harmonic transition-state theory on r2SCAN+rVV10//rev-vdW-DF2 predicts that the reaction CN* → C* + N* on Ru/Si-terminated CsCl-type RuSi(110) (remark: the same calculation in rev-vdW-DF2 missed its lab check on barriers) has a log10 k_fwd (s⁻¹) at 200 °C of -11.1, a log10 k_fwd (s⁻¹) at 300 °C of -7.1, a log10 k_fwd (s⁻¹) at 400 °C of -4.3 and a log10(k_rev/s⁻¹) at 300 °C, per site at unit coverages of -4.1.

one-shot HSE06 on r2SCAN+rVV10 orbitals and geometries gives a free-standing (101) film of 4 cation layers cut from polar orthorhombic (Pca21) ZrO2 (polar axis c, bare) (remark: not checked against measurements; the k-mesh can miss a band edge) an electron affinity E_vac − EC (bulk EC, surface with positive bound polarization charge) of 0.98 eV and a bulk-based EA of the negatively polarized surface of 1.96 eV.